DFT results

rev-vdW-DF2 with HSE06 band edges gives Br on O's site in rutile TiO2 (P42/mnm) (with the pure elements as reservoirs) (remark: not converged with the cell's size; not checked against measurements) an energy of defect formation with the Fermi level at the gap centre of 4.39 eV and a favored charge state for the Fermi level at the gap center of 1 e.

optB88-vdW//rev-vdW-DF2 predicts that the reaction Hacac* → acac* + H* on Al/Sc-terminated Al3Sc(111) (Hacac: acetylacetone (enol), acac: acetylacetonate) (remark: the same calculation in rev-vdW-DF2 missed its lab check) has a transition-state energy relative to the adsorbed reactant of 0.49 eV and a TS energy vs. gas-phase reactant of -1.32 eV.